DFT results

With r2SCAN+rVV10, we obtain for Ga3AsTe3 in Pmn21 a mean Bader charge (Ga) of 0.70 e, a mean Bader charge (As) of -0.73 e and a mean Bader charge (Te) of -0.46 e. Calculations on SmCrB4 in Pbam, orthorhombic with r2SCAN yield a mean Bader charge (Sm) of 1.61 e, a mean Bader charge (Cr) of 0.90 e and a mean Bader charge (B) of -0.63 e. With r2SCAN+U, we obtain for Sr2LuCrO6 in C2/m, monoclinic a mean Bader charge (Sr) of 1.62 e, a mean Bader charge (Lu) of 2.15 e, a mean Bader charge (Cr) of 2.24 e and a mean Bader charge (O) of -1.27 e. With r2SCAN+rVV10, we obtain for C26H24Cl6N2O2Pt in P-1, triclinic a mean Bader charge (N) of -1.37 e, a mean Bader charge (H) of 0.22 e, a mean Bader charge (Pt) of 1.09 e, a mean Bader charge (C) of 0.06 e, a mean Bader charge (O) of -1.23 e and a mean Bader charge (Cl) of -0.46 e. Calculations on Cs2CuNbS4 in Fddd, orthorhombic with r2SCAN+rVV10 yield a mean Bader charge (Cs) of 0.83 e, a mean Bader charge (Cu) of 0.46 e, a mean Bader charge (Nb) of 1.86 e and a mean Bader charge (S) of -1.00 e. With r2SCAN, we obtain for Ca8Rh2Pd in Cm, monoclinic a mean Bader charge (Ca) of 1.12 e, a mean Bader charge (Rh) of -3.24 e and a mean Bader charge (Pd) of -2.50 e. With r2SCAN+rVV10, we obtain for CdTc2O8 in P-3m1, trigonal a mean Bader charge (Cd) of 1.53 e, a mean Bader charge (Tc) of 2.63 e and a mean Bader charge (O) of -0.85 e. With r2SCAN, we obtain for KCaIrH6 in F-43m, cubic a mean Bader charge (K) of 0.77 e, a mean Bader charge (Ca) of 1.59 e, a mean Bader charge (Ir) of 0.00 e and a mean Bader charge (H) of -0.39 e. Calculations on CsBiSnS3 in P2_1/m, monoclinic with r2SCAN+rVV10 yield a mean Bader charge (Cs) of 0.82 e, a mean Bader charge (Bi) of 1.38 e, a mean Bader charge (Sn) of 0.87 e and a mean Bader charge (S) of -1.02 e. With r2SCAN, we obtain for BaMgPdZn2 in Imm2, orthorhombic a mean Bader charge (Ba) of 1.19 e, a mean Bader charge (Mg) of 1.38 e, a mean Bader charge (Pd) of -1.43 e and a mean Bader charge (Zn) of -0.57 e. Calculations on C16H16BrNO in P2_1, monoclinic with r2SCAN+rVV10 yield a mean Bader charge (C) of 0.09 e, a mean Bader charge (H) of 0.07 e, a mean Bader charge (O) of -1.26 e, a mean Bader charge (N) of -1.34 e and a mean Bader charge (Br) of -0.07 e. Calculations on KTlPbS2 in C2/m, monoclinic with r2SCAN+rVV10 yield a mean Bader charge (K) of 0.79 e, a mean Bader charge (Tl) of 0.45 e, a mean Bader charge (Pb) of 0.89 e and a mean Bader charge (S) of -1.06 e. With r2SCAN, we obtain for Ag2Zn9Al in P4/mmm, tetragonal a mean Bader charge (Ag) of -0.34 e, a mean Bader charge (Zn) of -0.02 e and a mean Bader charge (Al) of 0.82 e. With r2SCAN, we obtain for ScZrB24 in R-3m, rhombohedral a mean Bader charge (Sc) of 1.78 e, a mean Bader charge (Zr) of 1.99 e and a mean Bader charge (B) of -0.16 e. Calculations on CaZn2Ti2O7 in Imm2, orthorhombic with r2SCAN yield a mean Bader charge (Ca) of 1.63 e, a mean Bader charge (Zn) of 1.32 e, a mean Bader charge (Ti) of 2.28 e and a mean Bader charge (O) of -1.26 e. With r2SCAN, we obtain for ScRu3Ga4 in Pmma, orthorhombic a mean Bader charge (Sc) of 1.48 e, a mean Bader charge (Ru) of -0.78 e and a mean Bader charge (Ga) of 0.21 e. With r2SCAN, we obtain for Y3Pd7Si4 in C2/m, monoclinic a mean Bader charge (Y) of 1.77 e, a mean Bader charge (Pd) of -0.78 e and a mean Bader charge (Si) of 0.04 e. With r2SCAN, we obtain for BaNiSi2 in R-3m a mean Bader charge (Ba) of 1.14 e, a mean Bader charge (Ni) of -0.67 e and a mean Bader charge (Si) of -0.23 e. Calculations on Sc6GeSe3S2 in C2/m, monoclinic with r2SCAN yield a mean Bader charge (Sc) of 1.62 e, a mean Bader charge (Ge) of -2.03 e, a mean Bader charge (Se) of -1.46 e and a mean Bader charge (S) of -1.65 e. Calculations on Sn3SeS2 in C2/c, monoclinic with r2SCAN+rVV10 yield a mean Bader charge (Sn) of 1.00 e, a mean Bader charge (Se) of -0.92 e and a mean Bader charge (S) of -1.05 e. With r2SCAN+rVV10, we obtain for K5SnAs3 in P2_1/c, monoclinic a mean Bader charge (K) of 0.74 e, a mean Bader charge (Sn) of 0.63 e and a mean Bader charge (As) of -1.44 e. Calculations on C10H12Cl2O4 in P2_1/c, monoclinic with r2SCAN+rVV10 yield a mean Bader charge (C) of 0.42 e, a mean Bader charge (H) of 0.10 e, a mean Bader charge (O) of -1.18 e and a mean Bader charge (Cl) of -0.32 e. Calculations on TmPd2Si in Pnma with r2SCAN yield a mean Bader charge (Tm) of 1.70 e, a mean Bader charge (Pd) of -0.89 e and a mean Bader charge (Si) of 0.08 e. Calculations on C15H11N5O in P-1, triclinic with r2SCAN+rVV10 yield a mean Bader charge (C) of 0.14 e, a mean Bader charge (H) of 0.09 e, a mean Bader charge (O) of -0.34 e and a mean Bader charge (N) of -0.54 e. With r2SCAN, we obtain for VAlGe in Fdd2 a mean Bader charge (V) of 0.53 e, a mean Bader charge (Al) of 0.87 e and a mean Bader charge (Ge) of -1.40 e. Calculations on K3Na3CoBr8 in R-3m, rhombohedral with r2SCAN+U+rVV10 yield a mean Bader charge (K) of 0.83 e, a mean Bader charge (Na) of 0.88 e, a mean Bader charge (Co) of 1.17 e and a mean Bader charge (Br) of -0.79 e. Calculations on RbAuH2 in I4/mcm, tetragonal with r2SCAN yield a mean Bader charge (Rb) of 0.83 e, a mean Bader charge (Au) of -0.23 e and a mean Bader charge (H) of -0.30 e. With r2SCAN, we obtain for AgSiBO4 in I-4 a mean Bader charge (Ag) of 0.71 e, a mean Bader charge (Si) of 3.34 e, a mean Bader charge (B) of 2.46 e and a mean Bader charge (O) of -1.63 e. Calculations on CsKZrCl6 in P-31c, trigonal with r2SCAN+rVV10 yield a mean Bader charge (Cs) of 0.90 e, a mean Bader charge (K) of 0.87 e, a mean Bader charge (Zr) of 2.47 e and a mean Bader charge (Cl) of -0.71 e. Calculations on ZrF in R-3m, rhombohedral with r2SCAN+rVV10 yield a mean Bader charge (Zr) of 0.82 e and a mean Bader charge (F) of -0.82 e. Calculations on RbCa2Cl5 in Immm, orthorhombic with r2SCAN+rVV10 yield a mean Bader charge (Rb) of 0.88 e, a mean Bader charge (Ca) of 1.60 e and a mean Bader charge (Cl) of -0.82 e. With r2SCAN+rVV10, we obtain for Hg4Te2SeS in I-42m, tetragonal a mean Bader charge (Hg) of 0.34 e, a mean Bader charge (Te) of -0.15 e, a mean Bader charge (Se) of -0.45 e and a mean Bader charge (S) of -0.59 e.